With r²SCAN+rVV10, we obtain for the reaction Si-Si + H2O → Si-OH + H-Si of one molecule with one Si-Si bond in amorphous Si44O66 (SiOₓ, x = 1.5) (at one 2.31 Å bond picked as typical, with the attacked Si bonded to 1 O and 3 Si, and the leaving Si to 3 O and 1 Si at angles of 105°, 111° and 116° to the bond, at the transition state) (remark: the glass is a bond-switching model; other bonds change too) a Bader charge on the attacked Si atom of 1.90 e, a net Bader charge on the departing Si of 2.72 e, a Bader charge of the molecule-derived O of -1.29 e and a net Bader charge on the transferring H of -0.30 e.
With r²SCAN+rVV10, we obtain for the reaction Si-O + NH3 → Si-NH2 + H-O of one molecule with one Si-O bond in fluorine-doped silicate glass (SiOF) with 7 at% F (Si36F8O68 supercell) (reacted configuration for one typical 1.62 Å bond, starting first shell of attacked Si: 4 O, of departing O: 2 Si, starting angle at O 142°) (remark: the glass is a bond-switching model) a Bader charge on the attacked Si atom of 3.23 e, a net Bader charge on the departing O of -1.52 e, a Bader charge of the molecule-derived N of -1.64 e and a net Bader charge on the transferring H of 0.68 e.
With r²SCAN+rVV10, we obtain for the reaction Si-C + NH3 → Si-NH2 + H-C of one molecule with one Si-C bond in hydrogenated a-SiCN containing 39 atom % H (Si36N22C28H54 supercell) (one representative site, still adsorbate-free, r(Si–C) = 1.9 Å, first shell of attacked Si: 1 N + 3 C, of leaving C: 1 H + 3 Si, at 104°, 110° and 121° from the C–Si bond) (remark: the glass is a bond-switching model) a Bader charge on the attacked Si atom of 2.82 e and a net Bader charge on the departing C of -2.09 e.
With r²SCAN+rVV10, we obtain for the reaction Si-C + HCl → Si-Cl + H-C of one molecule with one Si-C bond in carbon-bridged OSG (SiCOH) with bridging CH2:O = 1:3 (model Si32C16O48H32) (transition-state structure for one Si–C bond (initially 1.87 Å) chosen for its low-lying TS, where the attacked Si has 2 O and 2 C neighbors and the leaving C has 2 H and 2 Si, at 109°, 110° and 111° to the bond) (remark: the glass is a bond-switching model) a Bader charge on the attacked Si atom of 2.97 e, a net Bader charge on the departing C of -0.94 e, a Bader charge of the molecule-derived Cl of -0.76 e and a net Bader charge on the transferring H of 0.02 e.
Calculations on the reaction Si-CH3 + NH3 → Si-NH2 + CH4 of one molecule with one Si-CH3 bond in hydrogenated amorphous silicon carbide (SiC:H) with 42% H (modelled as Si40C44H60) (at one 1.87 Å bond picked for a low transition state, with the attacked Si bonded to 1 H and 3 C, and the leaving C to 3 H and 1 Si at angles of 107°, 112° and 114° to the bond, at the transition state) with r²SCAN+rVV10 (remark: the glass is a bond-switching model) yield a Bader charge on the attacked Si atom of 2.69 e, a net Bader charge on the departing C of -0.43 e, a Bader charge of the molecule-derived N of -1.49 e and a net Bader charge on the transferring H of 0.50 e.
Calculations on the reaction Si-N + H2O → Si-OH + H-N of one molecule with one Si-N bond in Si2N2O in the amorphous state (at one 1.75 Å bond picked as typical, with the attacked Si bonded to 1 O and 3 N, and the leaving N to 3 Si at angles of 87° and 134° to the bond, at the transition state) with r²SCAN+rVV10 (remark: a learned potential made the glass; the attacked bond doesn't fully break) yield a Bader charge on the attacked Si atom of 3.14 e, a net Bader charge on the departing N of -2.11 e, a Bader charge of the molecule-derived O of -1.38 e and a net Bader charge on the transferring H of 0.52 e.
With r²SCAN+rVV10, we obtain for the reaction Si-CH3 + NH3 → Si-NH2 + CH4 of one molecule with one Si-CH3 bond in organosilicate glass (SiCOH) with one methyl group to three Si (modelled as Si30C10O55H30) (at one 1.83 Å bond picked as typical, with the attacked Si bonded to 3 O and 1 C, and the leaving C to 3 H and 1 Si at angles of 109°, 111° and 112° to the bond, before the molecule comes) (remark: the glass is a bond-switching model) a Bader charge on the attacked Si atom of 3.16 e and a net Bader charge on the departing C of -0.74 e.
Calculations on the reaction Si-N + CH3OH → Si-OCH3 + H-N of one molecule with one Si-N bond in a-SiN:H with 20 at.% H (Si44N62H26 model) (at one 1.79 Å bond picked for a low transition state, with the attacked Si bonded to 1 H and 3 N, and the leaving N to 1 H and 2 Si at angles of 119° and 126° to the bond, before the molecule comes) with r²SCAN+rVV10 (remark: the glass is a bond-switching model) yield a Bader charge on the attacked Si atom of 3.00 e and a net Bader charge on the departing N of -1.95 e.
Calculations on the reaction Si-O + H2O → Si-OH + H-O of one molecule with one Si-O bond in organosilicate glass (SiCOH) with one methyl group to each Si (modelled as Si22C22O33H66) (at one 1.63 Å bond picked as typical, with the attacked Si bonded to 3 O and 1 C, and the leaving O to 2 Si at an angle of 148° to the bond, in the product) with r²SCAN+rVV10 (remark: the glass is a bond-switching model) yield a Bader charge on the attacked Si atom of 3.15 e, a net Bader charge on the departing O of -1.45 e, a Bader charge of the molecule-derived O of -1.48 e and a net Bader charge on the transferring H of 0.65 e.
Calculations on the reaction Si-N + HCl → Si-Cl + H-N of one molecule with one Si-N bond in amorphous SiOCN containing 11 atomic percent hydrogen (modeled as Si40O40N18C10H14) (at one 1.72 Å bond picked as typical, with the attacked Si bonded to 2 O and 2 N, and the leaving N to 3 Si at angles of 122° and 127° to the bond, in the product) with r²SCAN+rVV10 (remark: the glass is a bond-switching model; the attacked bond doesn't fully break) yield a Bader charge on the attacked Si atom of 3.14 e, a net Bader charge on the departing N of -2.03 e, a Bader charge of the molecule-derived Cl of -0.73 e and a net Bader charge on the transferring H of 0.48 e.
With r²SCAN+rVV10, we obtain for the reaction Si-N + H2 → Si-H + H-N of one molecule with one Si-N bond in Si3N4 in the amorphous state (TS, one representative scissile bond (originally 1.74 Å), attacked Si centre bound to 4 N, leaving-group N bound to 3 Si at 93° and 145° to the scissile bond) (remark: a learned potential made the glass; other bonds change too; the attacked bond doesn't fully break) a Bader charge on the attacked Si atom of 3.03 e, a net Bader charge on the departing N of -2.14 e, an atoms-in-molecules (AIM) net charge of the molecule's attacking hydrogen of -0.57 e and a net Bader charge on the transferring H of 0.38 e.
With r²SCAN+rVV10, we obtain for the reaction Si-CH3 + H2O → Si-OH + CH4 of one molecule with one Si-CH3 bond in organosilicate glass (SiCOH) with two methyl groups to three Si (modelled as Si27C18O45H54) (at one 1.84 Å bond picked for a low product, with the attacked Si bonded to 3 O and 1 C, and the leaving C to 3 H and 1 Si at angles of 107°, 112° and 113° to the bond, in the product) (remark: the glass is a bond-switching model) a Bader charge on the attacked Si atom of 3.26 e and a Bader charge of the molecule-derived O of -1.46 e.